Simulation summary

Formula, Space group, Functional, Result
Ni3As, I-4, r2SCAN, average atomic basin volume of nickel from Bader analysis 11.0 Å3; average atomic basin volume of arsenic from Bader analysis 13.8 Å3
SnMg₂LaSi, I4mm, r2SCAN, average atomic basin volume of lanthanum from Bader analysis 25.6 Å3; average atomic basin volume of magnesium from Bader analysis 7.3 Å3; average atomic basin volume of tin from Bader analysis 42.5 Å3; average atomic basin volume of silicon from Bader analysis 38.0 Å3
LaTe₂, Immm, r2SCAN+rVV10, average atomic basin volume of lanthanum from Bader analysis 23.0 Å3; average atomic basin volume of tellurium from Bader analysis 41.5 Å3
Cs₈SI₃Cl₃, R3̄m, r2SCAN+rVV10, average atomic basin volume of cesium from Bader analysis 41.3 Å3; average atomic basin volume of sulfur from Bader analysis 44.0 Å3; average atomic basin volume of iodine from Bader analysis 62.4 Å3; average atomic basin volume of chlorine from Bader analysis 40.7 Å3
Rb2NiAs2, Cmcm, r2SCAN+rVV10, average atomic basin volume of rubidium from Bader analysis 28.5 Å3; average atomic basin volume of nickel from Bader analysis 15.9 Å3; average atomic basin volume of arsenic from Bader analysis 33.9 Å3
GaFe₄Mn, P1̄, r2SCAN, average atomic basin volume of manganese from Bader analysis 12.0 Å3; average atomic basin volume of iron from Bader analysis 12.3 Å3; average atomic basin volume of gallium from Bader analysis 14.0 Å3
PdRu₂Nb, P4/mmm, r2SCAN, average atomic basin volume of niobium from Bader analysis 12.2 Å3; average atomic basin volume of ruthenium from Bader analysis 15.6 Å3; average atomic basin volume of palladium from Bader analysis 15.4 Å3
Mg4ZnIn4, I4/mmm, r2SCAN, average atomic basin volume of magnesium from Bader analysis 8.4 Å3; average atomic basin volume of zinc from Bader analysis 27.6 Å3; average atomic basin volume of indium from Bader analysis 34.5 Å3
NaSr2WO6, P21/c, r2SCAN, average atomic basin volume of sodium from Bader analysis 7.6 Å3; average atomic basin volume of strontium from Bader analysis 16.6 Å3; average atomic basin volume of tungsten from Bader analysis 8.5 Å3; average atomic basin volume of oxygen from Bader analysis 14.9 Å3
PdIr₂CoLa₆, R3, r2SCAN, average atomic basin volume of lanthanum from Bader analysis 28.3 Å3; average atomic basin volume of cobalt from Bader analysis 25.8 Å3; average atomic basin volume of iridium from Bader analysis 34.1 Å3; average atomic basin volume of palladium from Bader analysis 31.9 Å3
Ba5Ag4Zn, P4/mmm, r2SCAN, average atomic basin volume of barium from Bader analysis 30.4 Å3; average atomic basin volume of silver from Bader analysis 37.8 Å3; average atomic basin volume of zinc from Bader analysis 36.2 Å3
BaSb, Pbca, r2SCAN+rVV10, average atomic basin volume of barium from Bader analysis 31.8 Å3; average atomic basin volume of antimony from Bader analysis 51.4 Å3
Ag₄Pt₅, I4/mmm, r2SCAN, average atomic basin volume of platinum from Bader analysis 17.1 Å3; average atomic basin volume of silver from Bader analysis 14.6 Å3
Au₂MgSrLi, I4̄m2, r2SCAN, average atomic basin volume of lithium from Bader analysis 3.7 Å3; average atomic basin volume of strontium from Bader analysis 19.7 Å3; average atomic basin volume of magnesium from Bader analysis 8.4 Å3; average atomic basin volume of gold from Bader analysis 40.7 Å3
Na6Zn(SO4)4·2H2O, P-1, r2SCAN, average atomic basin volume of sodium from Bader analysis 8.7 Å3; average atomic basin volume of zinc from Bader analysis 8.7 Å3; average atomic basin volume of hydrogen from Bader analysis 1.5 Å3; average atomic basin volume of sulfur from Bader analysis 3.5 Å3; average atomic basin volume of oxygen from Bader analysis 16.0 Å3
AlZn₃Zr₂, P6₃/mmc, r2SCAN, average atomic basin volume of zirconium from Bader analysis 16.8 Å3; average atomic basin volume of zinc from Bader analysis 17.7 Å3; average atomic basin volume of aluminum from Bader analysis 14.0 Å3
Pd₅NiMg₆, Cmmm, r2SCAN, average atomic basin volume of magnesium from Bader analysis 5.5 Å3; average atomic basin volume of nickel from Bader analysis 21.6 Å3; average atomic basin volume of palladium from Bader analysis 26.0 Å3
Cr₄UC₄, I4/m, r2SCAN, average atomic basin volume of uranium from Bader analysis 16.4 Å3; average atomic basin volume of chromium from Bader analysis 9.4 Å3; average atomic basin volume of carbon from Bader analysis 10.9 Å3
ZrMnP, Pnma, r2SCAN, average atomic basin volume of zirconium from Bader analysis 13.5 Å3; average atomic basin volume of manganese from Bader analysis 12.3 Å3; average atomic basin volume of phosphorus from Bader analysis 18.6 Å3
Ru₂NbY, P4/mmm, r2SCAN, average atomic basin volume of yttrium from Bader analysis 14.2 Å3; average atomic basin volume of niobium from Bader analysis 13.3 Å3; average atomic basin volume of ruthenium from Bader analysis 21.5 Å3
InMg₂Sr₃, P3̄m1, r2SCAN, average atomic basin volume of strontium from Bader analysis 24.1 Å3; average atomic basin volume of magnesium from Bader analysis 42.3 Å3; average atomic basin volume of indium from Bader analysis 54.7 Å3
ZnRh₂Ni₅, Fmmm, r2SCAN, average atomic basin volume of nickel from Bader analysis 10.9 Å3; average atomic basin volume of rhodium from Bader analysis 14.4 Å3; average atomic basin volume of zinc from Bader analysis 10.7 Å3
ZnIr₅Cr₄, P4/mmm, r2SCAN, average atomic basin volume of chromium from Bader analysis 9.4 Å3; average atomic basin volume of iridium from Bader analysis 17.6 Å3; average atomic basin volume of zinc from Bader analysis 10.2 Å3
ScAgLa₂Te₅, Cmc2₁, r2SCAN+rVV10, average atomic basin volume of silver from Bader analysis 21.5 Å3; average atomic basin volume of lanthanum from Bader analysis 23.4 Å3; average atomic basin volume of scandium from Bader analysis 12.1 Å3; average atomic basin volume of tellurium from Bader analysis 38.0 Å3
Bi₂S₃O₁₂, P2₁/c, r2SCAN, average atomic basin volume of bismuth from Bader analysis 18.2 Å3; average atomic basin volume of sulfur from Bader analysis 3.5 Å3; average atomic basin volume of oxygen from Bader analysis 16.8 Å3
SnPtTe, Pca2₁, r2SCAN, average atomic basin volume of platinum from Bader analysis 23.2 Å3; average atomic basin volume of tin from Bader analysis 20.3 Å3; average atomic basin volume of tellurium from Bader analysis 26.6 Å3
RuMnV, P3m1, r2SCAN, average atomic basin volume of vanadium from Bader analysis 10.0 Å3; average atomic basin volume of manganese from Bader analysis 12.0 Å3; average atomic basin volume of ruthenium from Bader analysis 18.3 Å3
Re₂Gd₂C₃, C2/m, r2SCAN, average atomic basin volume of gadolinium from Bader analysis 16.0 Å3; average atomic basin volume of rhenium from Bader analysis 17.4 Å3; average atomic basin volume of carbon from Bader analysis 11.6 Å3
Pd₂Mn, Pnma, r2SCAN, average atomic basin volume of manganese from Bader analysis 11.0 Å3; average atomic basin volume of palladium from Bader analysis 16.8 Å3
Th₂YRb₃Te₆, C2/m, r2SCAN+rVV10, average atomic basin volume of rubidium from Bader analysis 29.3 Å3; average atomic basin volume of yttrium from Bader analysis 17.3 Å3; average atomic basin volume of thorium from Bader analysis 25.5 Å3; average atomic basin volume of tellurium from Bader analysis 48.6 Å3
YbPt3, Pm-3m, r2SCAN, average atomic basin volume of ytterbium from Bader analysis 12.2 Å3; average atomic basin volume of platinum from Bader analysis 18.4 Å3
In₂PdMg₈, I4/mmm, r2SCAN, average atomic basin volume of magnesium from Bader analysis 8.8 Å3; average atomic basin volume of palladium from Bader analysis 56.5 Å3; average atomic basin volume of indium from Bader analysis 54.9 Å3